Simulation summary

Heusler TiCu$_2$Al(110) surface, film 8.4 angstroms in thickness
functional: DFT (LDA)
remark: doubtful: it includes the strain energy of another functional's geometry
E$_{surf}$: 2.10 J/m^2

La$_3$AgO$_6$ in P2/m, $\mathrm{Lu_{La}}$ (6-fold site), 1-in-12 replacement
functional: WC
remark: doubtful: it includes the strain energy of another functional's geometry
substitution energy E$_{sub}$: 0.10 eV

Sr$_4$TiCoO$_8$ in Cmmm
functional: SOGGA
remark: doubtful: it includes the strain energy of another functional's geometry
E$_{form}$: -2.62 eV per atom

Zr$_4$C$_2$N in Cmmm
functional: DFT (r2SCAN)
mean atomic volume: 14.6 Å3/atom

CsLiGeF$_6$ in C2
functional: DFT (PBEsol)
median energy of optical excitations: 13.85 eV

W$_6$As$_{11}$Br in Cm
functional: DFT (PBEsol)
electronic density of states near the Fermi level (within about 0.4 eV): 0.502 states/eV per atom

A15 Nb$_3$Ge
functional: r2SCAN+SOC
electronic density of states near the Fermi level (within about 0.4 eV): 1.031 states/eV per atom

1T-TaS$_2$ in P$\bar{3}$m1, $\mathrm{Zr_{Ta}}$, 25% Zr substitution
functional: r2SCAN+D3(BJ)
cell length a: 3.431 Å
c-axis lattice parameter: 5.914 Å
average nearest-neighbor distance at the 6-coordinate dopant site: 2.538 Å
change in cell volume per atom: 4.042 %